Calculated properties

We ran DFT (r2SCAN) on Bi at the Σ11 (332)[1-10] symmetric tilt grain boundary in fcc Cu (substituting for Cu 2.4 Å from the boundary plane, one solute atom per 1.20 nm²) (remark: this method missed its lab check) and found that its segregation energy ΔE_seg from a bulk Cu substitutional site (negative if bound) is -0.26 eV.